Calculated properties

| Formula | Space group | System | Theory | Remark | Result |
|---|---|---|---|---|---|
| a-SiO2 terminated by OH at an areal density of 4.1 nm⁻² | - | band of the O-H stretch of hydrogen-bonded OH bonded to Si (the 2nd highest in wavenumber of 3 such; one mode per cell) at the reacting site after the step O-H* + Hf(NEtMe)4 → O-Hf(NEtMe)3* + HNEtMe, supercell cross-section 1.5 nm² | rev-vdW-DF2 | one small patch, and a learned potential made the glass; the product may have lower forms | ⟨d⟩ of the stretching bonds 0.997 angstrom |
| β1-NiZn | P4/mmm | r2SCAN structure | PBEsol | - | G/A (ballistic) across (001) 1.05 ×10¹⁵ S/m²; G/A (ballistic) across (100) 0.699 ×10¹⁵ S/m²; G/A (ballistic) across (110) 0.606 ×10¹⁵ S/m²; G/A (ballistic) across (101) 0.787 ×10¹⁵ S/m²; G/A (ballistic) across (111) 0.740 ×10¹⁵ S/m² |
| Zn and Zr co-doped wurtzite GaN (25% and 25% of cation sites, respectively) | - | stress-free, Ga24Zn12Zr12N48 SQS supercell, one configuration | r2SCAN+rVV10 | not checked against measurements | kt2 (electromechanical coupling) 17.3 % |
| amorphous Si3N4 with 4.3 NH2 and 4.3 NH per nm² | - | (1,3-cyclohexadiene)(p-cymene)ruthenium adsorbed on a full inhibitor layer of acetylacetone (enol) (bound by Hacac + NH2* → C5H7O2* + NH3; 3.4 per nm²), less one molecule per cell,, 1.16 nm² cell | rev-vdW-DF2//r2SCAN+rVV10 | not checked against measurements; crowded by its periodic images; one patch of a glass that a learned potential made; the slab has a lower form | energy of molecular adsorption, with negative values meaning bound -0.74 eV |
| wz-Al0.67Sc0.33N with a cation-site In concentration of 4.17% | - | zero pressure, single Al30Sc16In2N48 SQS realization, lowest switching path found with all atoms free to move independently, 48 f.u. | LDA | not checked against measurements | ferroelectric switching barrier 64.8 meV per formula unit |
| bare C54-TiSi2(001) | - | surface Si atom (bonded to Si and 4 Ti, and to Hf of the adsorbate; 0.2 Å below the adsorbate-free surface's top heavy atom; one of 2 alike) beside intact adsorbed HfCl4, coverage 0.64 per nm² | r2SCAN ΔSCF on r2SCAN+rVV10 geometries | its lab check passed, but had no case like this; the thin slab distorts; the surface is metastable, as it has a lower form; partly dissociated, with a bond stretched by over 18% | Si 2p3/2 core-level binding energy relative to E_F (calibrated against one experimental peak) 98.81 eV; binding energy offset of the silicon 2p3/2 photoemission peak from the substrate's own peak -0.17 eV; ΔBE_initial(Si 2p3/2) vs. substrate peak -0.14 eV; final-state component of the Si 2p3/2 CLS (referenced to the substrate line) -0.03 eV |
| elementary step AlH3Cl* + * → AlH2Cl* + H* on Cu(111) | - | - | harmonic transition-state theory on r2SCAN+rVV10//rev-vdW-DF2 | the same calculation in rev-vdW-DF2 missed its lab check on barriers | log10 of the rate constant of the forward reaction in s⁻¹ at 200 °C 12.5; log10 of the rate constant of the forward reaction in s⁻¹ at 300 °C 12.6; log10 of the rate constant of the forward reaction in s⁻¹ at 400 °C 12.6; base-10 logarithm of the per-site reverse rate constant in s⁻¹ at 300 °C and unit coverages 11.5 |
| the reaction dmpd* → CH3C(CH)CHC(CH2)CH3* + H* on Ru(10-15) | - | dmpd: 2,4-dimethylpentadienyl | rev-vdW-DF2 | not checked against measurements | reaction energy for separately adsorbed reactants and products 0.35 eV |
| gaseous ZrCl2(OSiMe3) | - | name: dichloro(trimethylsiloxo)zirconium | ωB97M-V//ωB97X-D3(BJ) | not checked against measurements | adiabatic electron affinity E_ea 1.08 eV |
| amorphous In-Ga-Zn oxide (In:Ga:Zn = 1:1:4) | - | In atom (with a share of the trapped electrons; neighbours O at 2.08, 2.13 and 2.14 Å; nearest metal In at 2.66 Å; 4.4 Å from the defect) at interstitial H (charge -1; as a hydroxyl; nearest metals Zn at 2.2 Å, Zn at 2.3 Å, In at 2.5 Å, Zn at 2.7 Å and Zn at 2.9 Å) | LAK on r2SCAN geometries | such values missed their lab check, which had only other elements; a learned potential made the glass; metals trap two of the electrons, and in HSE06 such forms are almost never as stable as charge +1; includes a lasting rearrangement of the glass | ¹¹⁵In quadrupolar coupling constant C_Q -410 MHz; electric field gradient asymmetry parameter 0.23 |
| gas-phase dissociative ionization e⁻ + AsHMe → AsMe⁺ + H + 2 e⁻ | - | - | ωB97M-V//ωB97X-D3(BJ) | not checked against measurements | thermochemical threshold E_th(0 K) 11.35 eV |
| bilayer of WSSe (S-W-Se from the bottom) sliding from AbA BcB to AbA CaC stacking | - | anion positions in capital letters, lowest atomic plane first | optB86b-vdW | not checked against measurements; sensitive to the choice of valence shells | interlayer binding energy (in AbA BcB stacking) 25.18 meV/Å²; sliding barrier (out of AbA BcB stacking) 18.68 meV per unit cell; sliding barrier per area (out of AbA BcB stacking) 2.065 meV/Å²; energy barrier along the sliding pathway from the AbA CaC-stacked structure 11.72 meV per unit cell; peak interlayer shear stress (out of AbA BcB stacking) 532 MPa |
| substitutional Ru on one Si site 1.5 Å below the Si-terminated CoSi2(111) surface | - | - | rev-vdW-DF2 | - | height of the ruthenium atom over the uppermost atoms of the pristine surface -1.38 angstrom; Δr(Ru) relative to the lattice site 0.08 angstrom; closest ruthenium–cobalt contact distance 2.32 angstrom; closest ruthenium–silicon contact distance 2.58 angstrom; q_Bader(Ru) -0.18 e; maximum host-atom displacement 0.05 angstrom |
| amorphous 3:1:2 indium-gallium-zinc oxide | - | O atom (bonded to 2 In and 1 Ga; 2.90 Å from the defect) at an O vacancy holding one H (charge +1; as H on metal; the missing O was bonded to 1 In, 1 Ga and 2 Zn; nearest metals Ga at 1.7 Å, In at 2.2 Å, Zn at 2.9 Å, Zn at 3.0 Å and Zn at 3.0 Å) | r²SCAN | not checked against measurements; a learned potential made the glass; includes a lasting rearrangement of the glass; without the cell's charged background, about 0.2 eV higher per unit of positive charge; with the core hole its sign may differ | O 1s binding energy shift without final-state effects, relative to the O average in the defect-free film 0.34 eV; initial-state O 1s core-level binding energy shift relative to the same atom in the defect-free structure 0.14 eV |
| aluminium arsenide (AlAs) | F-43m | under [111] uniaxial tensile stress | RPBE | the same calculation in r2SCAN missed its lab check | tensile σ_ideal (first true-stress peak) 12.1 GPa |
| cobalt metal (Co) | P63/mmc | oxygen atoms inserted at random interstitial positions, c = 6.2/100 per lattice site, FM starting guess, static ions, averaged over current directions, 1/ρ = 1/ρ_↑ + 1/ρ_↓ | r2SCAN + Kubo-Greenwood on PBEsol geometries | not checked against measurements; spin mixing could raise it; this functional tends to overestimate metals' moments | ρ_0 54.9 μΩ cm; specific residual resistivity of the defects ρ_0/c 8.8 μΩ cm per % of sites |